First-principles data

DFT (PBEsol) predicts that SrHgO$_2$ (R-3m) (-0.75% (0001) biaxial strain) has a Hill shear modulus of 14.73 GPa, a Young's modulus E in the Hill approximation of 41.08 GPa, a single-crystal elastic constant C11 of 79.88 GPa, a single-crystal elastic constant C12 of 36.65 GPa and a single-crystal elastic constant C13 of 53.18 GPa.
PET-OMAD-S (machine-learned potential) gives ordered AlSb$_{0.25}$As$_{0.75}$ (P-43m) a Hill shear modulus of 34.09 GPa, a Young's modulus E in the Hill approximation of 86.46 GPa, an ω$_{max}$(Γ) of the simulation cell of 374.9 cm-1, a mixing enthalpy with respect to F-43m AlAs and F-43m AlSb of 21.96 meV per atom, a Poisson's ratio ν$_H$ in the Hill approximation of 0.268 and a Vickers hardness (empirical model) of 5.148 GPa.
PET-OMAD-S (machine-learned potential) gives InGa2As3 (I-4m2) a Hill shear modulus of 30.34 GPa, a Young's modulus E in the Hill approximation of 77.83 GPa, a single-crystal elastic constant C11 of 106.8 GPa, a single-crystal elastic constant C12 of 24.98 GPa, a single-crystal elastic constant C13 of 46.44 GPa and a single-crystal elastic constant C33 of 87.40 GPa.
DFT (PBEsol) gives AgCuS (Cmcm) a Hill shear modulus of 17.02 GPa, a Young's modulus E in the Hill approximation of 46.11 GPa, a Poisson's ratio ν$_H$ in the Hill approximation of 0.355, a longitudinal wave speed c$_L$ in a polycrystal of 3.438 km/s, a S-wave velocity of the polycrystalline material of 1.632 km/s and an elastic-constant Debye temperature T$_D$ of 210.0 K.
PET-OMAD-S (machine-learned potential) predicts that NaTl-type LiCd has a Hill shear modulus of 17.38 GPa, a Young's modulus E in the Hill approximation of 45.77 GPa, a single-crystal elastic constant C11 of 49.00 GPa, a single-crystal elastic constant C12 of 38.01 GPa, a single-crystal elastic constant C44 of 35.67 GPa and a Poisson's ratio ν$_H$ in the Hill approximation of 0.317.
PET-OMAD-S (machine-learned potential) predicts that LiRuAl$_2$ (Fm-3m) has a Hill shear modulus of 56.08 GPa, a Young's modulus E in the Hill approximation of 145.2 GPa, a single-crystal elastic constant C11 of 150.8 GPa, a single-crystal elastic constant C12 of 101.1 GPa, a single-crystal elastic constant C44 of 95.82 GPa and a Poisson's ratio ν$_H$ in the Hill approximation of 0.294.
PET-OMAD-S (machine-learned potential) predicts that Ti$_2$VB$_6$ (R-3m) has a Hill shear modulus of 246.0 GPa, a Young's modulus E in the Hill approximation of 554.9 GPa, an ω$_{max}$(Γ) of the simulation cell of 930.3 cm-1, a mixing enthalpy with respect to P6/mmm TiB$_2$ and P6/mmm VB$_2$ of -0.083 meV per atom, a Poisson's ratio ν$_H$ in the Hill approximation of 0.128 and a longitudinal wave speed c$_L$ in a polycrystal of 10.95 km/s.
PET-MAD-S 1.6 (machine-learned potential) predicts that HfOs (Pm-3m) has a Hill shear modulus of 109.8 GPa, a Young's modulus E in the Hill approximation of 278.8 GPa, a single-crystal elastic constant C11 of 406.5 GPa, a single-crystal elastic constant C12 of 98.34 GPa, a single-crystal elastic constant C44 of 87.35 GPa and a Poisson's ratio ν$_H$ in the Hill approximation of 0.269.